DFT results

[rev-vdW-DF2//r²SCAN+rVV10] Pt(111) (clean surface), reaction [C2H3O2]* + MoCl5 → Cl* + [C2H3O2]MoCl4* at a full inhibitor layer of acetic acid (bound by AcOH → C2H3O2* + ½ H2; 7.2 per nm²), supercell area of 1.67 nm² (remark: not checked against measurements; an unconfirmed saddle): TS energy relative to separated reactants = 1.62 eV